PET-OMat-S (machine-learned potential) gives Al$_{5}$P$_{2}$As$_{2}$Bi (R3m) a shear modulus (VRH average) of 34.28 GPa, a Hill-averaged Young's modulus of 87.10 GPa, a C$_{11}$ of 109.4 GPa, a C$_{12}$ of 40.02 GPa, a C$_{13}$ of 35.62 GPa and a C$_{33}$ of 128.2 GPa.
GGA-PBEsol predicts that AlGa$_{3}$O$_{4}$ (P1) has a ΔE$_{f}$ of -1.82 eV atom⁻¹.
GGA-PBEsol gives CuAu2Zn (I-4m2) an atomic volume of 14.8 Å3/atom.
r²SCAN gives V$_{2}$NbFe (Fm$\bar{3}$m) (remark: without LO-TO splitting) an ω$_{max}$(Γ) of 272 1/cm.
HSE predicts that IrCu$_{2}$Al$_{4}$ (Cmmm) has a mean density of states in a window of roughly ±0.2 eV centred on E$_{F}$ of 0.186 states/eV per atom.
GGA-PBEsol gives MnPtNi$_{2}$ (I$\bar{4}$m2) an atomic volume of 12.0 Å3/atom.
PBE0 predicts that Mg3Hf2ZrIr3Al3 (Imm2) has a transverse sound velocity v$_{t}$ of the polycrystalline aggregate of 2.731 km s⁻¹ and a Θ$_{D}$ (elastic) of 357.9 K.
rVV10 gives NbPt$_{2}$S$_{3}$Se$_{3}$ (P3m1) an atomic volume of 21.1 Å3/atom.
vdW-DF gives ScPO4 (P2/c) (remark: doubtful) an electron effective mass of 1.39 m_e.
GGA-PBEsol gives Ba$_{2}$Ag$_{3}$Ga (Pmm2) (remark: without LO-TO splitting) an ω$_{max}$(Γ) of 165 1/cm.
PET-MAD-S 1.6 (machine-learned potential) predicts that Sn$_{5}$GeSi$_{4}$C$_{2}$ (Cm) (+1% biaxial strain parallel to (001)) has an atomic volume of 22.1 Å3/atom.
BLYP predicts that Ag$_{2}$CdGeSe$_{2}$Te$_{2}$ (C2) (uniaxial strain ε = -0.5% along [010]) has an atomic volume of 32.4 Å3/atom.
MACE-MPA-0 (machine-learned potential) predicts that CuHgInTe3 (P1) has an atomic volume of 33.2 Å3/atom.
HSE gives CsRbTe$_{2}$ (Pmc2$_{1}$) (+2% (001) biaxial strain, out-of-plane dimension fixed) a calculated bandgap energy of 1.81 eV.
PBEsol+D3(BJ) predicts that In$_{2}$GaAsSb$_{2}$ (P3m1) has a calculated bandgap energy of 0.00 eV.
r²SCAN gives Cd$_{5}$S$_{3}$Te$_{2}$ (R3m) (remark: doubtful: the gap is so narrow that the bands may be inverted) a hole effective mass m$_{h}$* harmonically averaged over directions of 0.239 m_e.